DFT results

Task: estimate the r2SCAN meta-GGA result for Ag at the [1-10] Σ11 (113) symmetric tilt grain boundary in bcc Mo (one solute atom per 0.99 nm²) (remark: only its sign was checked against measurements).
Answer: Rice-Wang ΔW_sep per solute, no solute migration to a better surface site after cleavage (< 0 embrittling) -0.80 eV and change in the Griffith work of interfacial separation due to the solute (solute left at the site where cleavage finds it) -0.13 J/m^2